First-principles data

[harmonic transition-state theory on r²SCAN+rVV10//rev-vdW-DF2] elementary step COOH* + * → CO2* + H* on Mo(110) (remark: the same calculation in rev-vdW-DF2 missed its lab check on barriers): decadic logarithm of the forward rate coefficient in s⁻¹ at 200 °C = 6.2, decadic logarithm of the forward rate coefficient in s⁻¹ at 300 °C = 7.3, decadic logarithm of the forward rate coefficient in s⁻¹ at 400 °C = 8.1, log10 of the reverse rate constant in s⁻¹ at 300 °C, per site at unit coverages = -0.7
[harmonic transition-state theory on r²SCAN+rVV10//rev-vdW-DF2] the reaction Al(CH3)(Cp)* → Al(Cp)* + CH3* on Al-terminated θ-CuAl2(001) (remark: the same calculation in rev-vdW-DF2 missed its lab check on barriers; a bond is so stretched that an adsorbate may be little more than its pieces; the barrier may be far too high, as the path may not begin at the reactant's lowest pose; the path may not begin at the reactant's pose): decadic logarithm of the forward rate coefficient in s⁻¹ at 200 °C = 8.2, decadic logarithm of the forward rate coefficient in s⁻¹ at 300 °C = 9.2, decadic logarithm of the forward rate coefficient in s⁻¹ at 400 °C = 9.9
[harmonic transition-state theory on rev-vdW-DF2] reaction Ta((CH3)3CN)(N(CH3)2)3* → Ta((CH3)3CN)(CH3NCH2)(N(CH3)2)2* + H* on Al-terminated Al3Ta(110) (remark: this method missed its lab check on barriers; the barrier may be too low, as DFT didn't follow the whole path): decadic logarithm of the forward rate coefficient in s⁻¹ at 200 °C = 0.9, decadic logarithm of the forward rate coefficient in s⁻¹ at 300 °C = 3.0, decadic logarithm of the forward rate coefficient in s⁻¹ at 400 °C = 4.4, log10 of the reverse rate constant in s⁻¹ at 300 °C, per site at unit coverages = 2.5, log10 of the reactive uptake coefficient per gas-surface collision at T = 300 °C = 0.0
[harmonic transition-state theory on RPBE//rev-vdW-DF2] N(CH3)3 loss from AlH3(N(CH3)3)* to give AlH3* + N(CH3)3* on ruthenium (0001) (remark: it probably has a faster way to split): decadic logarithm of the forward rate coefficient in s⁻¹ at 200 °C = 1.9, decadic logarithm of the forward rate coefficient in s⁻¹ at 300 °C = 4.0, decadic logarithm of the forward rate coefficient in s⁻¹ at 400 °C = 5.5, log10 of the reverse rate constant in s⁻¹ at 300 °C, per site at unit coverages = 11.8, log10 of the reactive uptake coefficient per gas-surface collision at T = 300 °C = 0.0
[harmonic transition-state theory on rev-vdW-DF2] the reaction MoOBr2* → MoOBr* + Br* on Si-terminated hexagonal MoSi2(10-11) (remark: this method missed its lab check on barriers): decadic logarithm of the forward rate coefficient in s⁻¹ at 200 °C = 5.0, decadic logarithm of the forward rate coefficient in s⁻¹ at 300 °C = 6.3, decadic logarithm of the forward rate coefficient in s⁻¹ at 400 °C = 7.2
[harmonic transition-state theory on optB88-vdW//rev-vdW-DF2] the reaction Ta(NH2)F3* → TaF3* + NH2* on N-terminated ε-TaN(10-11) (remark: the same calculation in rev-vdW-DF2 missed its lab check on barriers): decadic logarithm of the forward rate coefficient in s⁻¹ at 200 °C = 6.1, decadic logarithm of the forward rate coefficient in s⁻¹ at 300 °C = 7.4, decadic logarithm of the forward rate coefficient in s⁻¹ at 400 °C = 8.3, log10 of the reverse rate constant in s⁻¹ at 300 °C, per site at unit coverages = 4.8
[harmonic transition-state theory on RPBE//rev-vdW-DF2] reaction Ta(Cp)* → Ta(cyclo[CCHCHCHCH])* + H* on Si-terminated TaSi2(10-12): decadic logarithm of the forward rate coefficient in s⁻¹ at 200 °C = -6.4, decadic logarithm of the forward rate coefficient in s⁻¹ at 300 °C = -3.1, decadic logarithm of the forward rate coefficient in s⁻¹ at 400 °C = -0.8, log10 of the reverse rate constant in s⁻¹ at 300 °C, per site at unit coverages = 0.5
[harmonic transition-state theory on optB88-vdW//rev-vdW-DF2] surface reaction CH2CHC* + O* ⟶ CHCHC* + OH* on the Ir(111) slab (remark: the same calculation in rev-vdW-DF2 missed its lab check on barriers): log10 of the forward rate constant in site⁻¹ s⁻¹ at 200 °C and unit coverages = -1.0, log10 of the forward rate constant in site⁻¹ s⁻¹ at 300 °C and unit coverages = 1.5, log10 of the forward rate constant in site⁻¹ s⁻¹ at 400 °C and unit coverages = 3.2, log10 of the reverse rate constant in s⁻¹ at 300 °C, per site at unit coverages = 4.9
[harmonic transition-state theory on optB88-vdW//rev-vdW-DF2] elementary step SiClCH3* → CH3* + SiCl* on Si-terminated PtSi(011) (b < a < c setting) (remark: the same calculation in rev-vdW-DF2 missed its lab check on barriers): decadic logarithm of the forward rate coefficient in s⁻¹ at 200 °C = -0.1, decadic logarithm of the forward rate coefficient in s⁻¹ at 300 °C = 2.1, decadic logarithm of the forward rate coefficient in s⁻¹ at 400 °C = 3.7, log10 of the reverse rate constant in s⁻¹ at 300 °C, per site at unit coverages = -2.0
[harmonic transition-state theory on rev-vdW-DF2] the reaction Hf(NH)I* → Hf(NH)* + I* on Hf/N-terminated HfN(100) (remark: this method missed its lab check on barriers; the program warned about an electronic state; close to its periodic image, so may depend on the cell's size): decadic logarithm of the forward rate coefficient in s⁻¹ at 200 °C = 4.5, decadic logarithm of the forward rate coefficient in s⁻¹ at 300 °C = 5.9, decadic logarithm of the forward rate coefficient in s⁻¹ at 400 °C = 6.9, log10 of the reverse rate constant in s⁻¹ at 300 °C, per site at unit coverages = 11.8
[harmonic transition-state theory on optB88-vdW//rev-vdW-DF2] fragmentation of surface-bound COH into surface-bound OH and a carbon adatom on the silicon-terminated (021) face of C49 TiSi2 (axes chosen so that a < c < b) (remark: the same calculation in rev-vdW-DF2 missed its lab check on barriers): decadic logarithm of the forward rate coefficient in s⁻¹ at 200 °C = 10.3, decadic logarithm of the forward rate coefficient in s⁻¹ at 300 °C = 10.7, decadic logarithm of the forward rate coefficient in s⁻¹ at 400 °C = 10.9, log10 of the reverse rate constant in s⁻¹ at 300 °C, per site at unit coverages = -6.7
[harmonic transition-state theory on r²SCAN+rVV10//rev-vdW-DF2] the reaction Ni(Me-amd)2* → Ni(CH3NC(CH3)NCH2)(Me-amd)* + H* on Al/Ni-terminated NiAl(110), Me-amd: N,N'-dimethylacetamidinate (remark: the same calculation in rev-vdW-DF2 missed its lab check on barriers): decadic logarithm of the forward rate coefficient in s⁻¹ at 200 °C = 3.4, decadic logarithm of the forward rate coefficient in s⁻¹ at 300 °C = 4.9, decadic logarithm of the forward rate coefficient in s⁻¹ at 400 °C = 6.0, log10 of the reverse rate constant in s⁻¹ at 300 °C, per site at unit coverages = 5.4, log10 of the reactive uptake coefficient per gas-surface collision at T = 300 °C = 0.0
[harmonic transition-state theory on RPBE//rev-vdW-DF2] CH2CH* → CH2* + CH* reaction on aluminum-terminated γ-TiAl(110): decadic logarithm of the forward rate coefficient in s⁻¹ at 200 °C = 3.5, decadic logarithm of the forward rate coefficient in s⁻¹ at 300 °C = 5.2, decadic logarithm of the forward rate coefficient in s⁻¹ at 400 °C = 6.4, log10 of the reverse rate constant in s⁻¹ at 300 °C, per site at unit coverages = -0.4
[harmonic transition-state theory on RPBE//rev-vdW-DF2] SiH2I(ads) → SiH2(ads) + I(ads) on Si-terminated NbSi2(10-12) (remark: a bond is so stretched that an adsorbate may be little more than its pieces; the saddle has no imaginary mode on a rigid slab): decadic logarithm of the forward rate coefficient in s⁻¹ at 200 °C = 12.2, decadic logarithm of the forward rate coefficient in s⁻¹ at 300 °C = 12.2, decadic logarithm of the forward rate coefficient in s⁻¹ at 400 °C = 12.2
[harmonic transition-state theory on RPBE//rev-vdW-DF2] CNC(CH2)NC* → CH2CNC* + CN* on Ni(111): decadic logarithm of the forward rate coefficient in s⁻¹ at 200 °C = -6.9, decadic logarithm of the forward rate coefficient in s⁻¹ at 300 °C = -3.4, decadic logarithm of the forward rate coefficient in s⁻¹ at 400 °C = -0.9, log10 of the reverse rate constant in s⁻¹ at 300 °C, per site at unit coverages = 7.4
[harmonic transition-state theory on r²SCAN+rVV10//rev-vdW-DF2] CH3O* → CH3* + O* on Ni/Si-terminated NiSi(111) (remark: the same calculation in rev-vdW-DF2 missed its lab check on barriers): decadic logarithm of the forward rate coefficient in s⁻¹ at 200 °C = -2.1, decadic logarithm of the forward rate coefficient in s⁻¹ at 300 °C = 0.7, decadic logarithm of the forward rate coefficient in s⁻¹ at 400 °C = 2.6, log10 of the reverse rate constant in s⁻¹ at 300 °C, per site at unit coverages = -13.0